{"compound": "gallium phosphide (GaP)", "space_group": "F-43m, no. 216", "system": "sheared along [1-10] on (111), cell otherwise free to relax", "method": "HSE06 on r2SCAN geometries", "remark": "the same calculation in r2SCAN missed its lab check; a rough estimate, from a coarse k-mesh", "theoretical shear strength estimated at the r2SCAN peak-stress strain [GPa]": 10.3}
{"compound": "aluminum nitride (AlN)", "space_group": "F-43m, no. 216", "system": "sheared along [11-2] on (111), cell otherwise free to relax", "method": "RPBE", "remark": "the same calculation in r2SCAN missed its lab check", "ideal shear strength τ_max (first peak of true stress vs. strain) [GPa]": 12.1}